Calculated properties

Calculations on AuAlS2 in C2/c (+1.5% biaxial strain in the (001) plane) with PET-OMat-S (machine-learned potential) yield a volume of 19.7 Å3/atom. With PET-OMat-S (machine-learned potential), we obtain for NbZrGe2Sb2 in P4mm, no. 99 a volume of 20.4 Å3/atom.